{"compound": "Hg₂ZnTe₃", "space_group": "Cmc2₁, orthorhombic", "method": "DFT-r2SCAN", "remark": "doubtful: the gap is so narrow that the bands may be inverted", "reciprocal of the direction-averaged inverse hole effective mass [m0]": 0.061}
{"compound": "Ag₂BaSiS₃Se", "space_group": "Cmm2, orthorhombic", "method": "DFT-r2SCAN", "reciprocal of the direction-averaged inverse hole effective mass [m0]": 0.510, "ΔE relative to the Cm configuration [meV atom⁻¹]": 1.354}
{"compound": "C₁₀H₆S₂", "space_group": "P1̄, triclinic", "system": "in the C₁₀H₆Se₂ lattice", "method": "rVV10", "remark": "doubtful", "reciprocal of the direction-averaged inverse hole effective mass [m0]": 3.189}
{"compound": "GaBa₂O₃Br", "space_group": "P4/nmm, tetragonal", "system": "in the Ba₂InO₃Br lattice", "method": "DFT-HSE06", "remark": "doubtful", "reciprocal of the direction-averaged inverse hole effective mass [m0]": 1.556}